Computed values

a-SiO2 terminated by OH at an areal density of 4.1 nm⁻², band of the rock of CH3 bonded to O (2 modes per cell) at the reacting site after the step O-H* + SiMe3(OMe) → O-SiMe2(OMe)* + CH4, cell area 1.5 nm² by DFT-PBEsol (remark: such values missed their lab check in r2SCAN+rVV10; one small patch, and a learned potential made the glass; the product may have lower forms) → ω_harm (intensity-weighted mean) 1155 cm⁻¹